compound & case & method & remark & energy per atom relative to the bulk metal [eV] & binding energy per atom against free atoms (positive if bound) [eV] \\
\hline
a 2-atom Cu cluster on Si(100)-(2×1), with one H on each dimer atom & lowest form found, unreacted with the surface & DFT-PBEsol & the same calculation in r2SCAN+rVV10 missed its lab check & 1.39 & 2.68 \\